First-principles data

With SCAN, we obtain for In6WO12 in R-3 (+1.5% biaxial strain in the (0001) plane) a calculated energy gap of 2.56 eV.
Calculations on trigonal InAlPAs in P3m1, #156 with HSE06 yield a calculated energy gap of 1.63 eV.
Calculations on trigonal Ga2AlAs2Sb in P3m1, #156 with GGA-PBE (remark: without LO-TO splitting) yield a highest optical phonon frequency at Γ of 318 cm⁻¹.
Calculations on orthorhombic In2Ga3AlSb6 in Pmm2, #25 with PET-MAD-S 1.6 (machine-learned potential) yield a heat of formation of -0.23 eV per atom.
With SevenNet-0 (machine-learned potential), we obtain for hexagonal BaAlGaO3H2 in P-62c, #190 a lowest zone-centre optic mode frequency (negative when imaginary) of -301.2 cm⁻¹.
Calculations on trigonal AuGaSe2 in P3m1, #156 with GGA-PBEsol yield a calculated energy gap of 0.00 eV.
With PBE+D3(BJ), we obtain for monoclinic Cd3CuO4 in C2/m, #12 a density of electronic states g(E) within roughly 0.2 eV on either side of the Fermi level of 0.252 states/eV per atom, a degree of spin polarisation around E_F of -88.45 % and a largest atomic spin magnetic moment of 0.566 μ_B.
With GGA-PBEsol, we obtain for RuCo2PtSi8 in P2/m a volume per atom of 13.9 Å³/atom.
With r2SCAN+rVV10, we obtain for Sn5Ge3O8 in Imm2 (+2.25% biaxial strain in the (001) plane) a strain energy per atom of 10.22 meV per atom and a mean biaxial stress (tension positive) of 4.409 GPa.
With PET-OMat-S (machine-learned potential), we obtain for monoclinic S in C2/m, #12 (at 4.5 GPa) an enthalpy relative to the P3221 phase of 333.6 meV per atom.
Calculations on simple cubic Sn (at 0.5 GPa) with WC yield a D(E_F) of 0.570 states/eV per atom, a VRH shear modulus G of 13.94 GPa, a VRH-averaged elastic modulus E of 38.68 GPa, a c11 of 132.9 GPa, a c12 of 19.37 GPa and a c44 of 2.33 GPa. Experiment gives Sn (body-centred tetragonal, I41/amd) at ambient pressure a shear modulus of 19 GPa. Experiment gives Sn (tetragonal, I41/amd) at ambient pressure a Young's modulus of 49.9 GPa.
Calculations on trigonal ordered Cd0.5Zn0.5S in P3m1, #156 with LDA yield a volume per atom of 21.0 Å³/atom.
With SevenNet-l3i5+D3(BJ) (machine-learned potential), we obtain for tetragonal Zn4HfSiO8 in I-4, #82 a lowest zone-centre optic mode frequency (negative when imaginary) of 76.04 cm⁻¹.
With GLLB-SC, we obtain for W4Se5Te3 in P3m1 a reciprocal of the direction-averaged inverse hole effective mass of 1.135 mₑ.
Calculations on GeSi2N4 in Pm with GFN1-xTB (tight binding) yield a volume per atom of 11.8 Å³/atom.
Calculations on In3Ga4AlSe8 in P3m1 (+2% uniaxial strain along [1-100]) with PBE+D3(BJ) yield an average lateral strain of -0.488 %.